Computed values

SnP3 in R-3m; PBE; lattice parameter a: 7.460 Å; c: 10.77 Å [experiment: a = 7.367 Å (XRD)]
L12 Fe3Pt in Pm-3m, (111) surface, 6.4 Å film; PBEsol; γ_surf: 2.25 J/m^2
Al4P3As in Amm2, #38, Pb_Al (next to 2 As and 2 P), 6.25% Pb doping; LDA; calculated width of the largest electronic gap close to E_F: 0.886 eV; calculated energy separation between the highest filled and lowest empty states: 0.000 eV
PbSiC2 in P3m1, neutral Si vacancy (site 1 of 2), 32-atom cell, from the pure elements; MACE-MPA-0 (machine-learned potential); formation enthalpy: 5.43 eV
MgHfB4 in Pmmm, #47, Cd_Mg, 1/4 substitution; PET-OMat-S (machine-learned potential); ΔE_sub: 2.45 eV
(010)-oriented C54 titanium disilicide surface, thickness t = 10.3 Å; LDA; N(E) within ~0.2 eV of E_F: 0.525 states/eV per atom
SnGeSe2 in Pmc21, sheet, 1 layer; rVV10 (remark: doubtful); CBM depth below vacuum: 3.84 eV
C15 CaPd2 in Fd-3m, #227, Cd_Pd, 1/16 substitution; PBE; ΔE_sub: 0.28 eV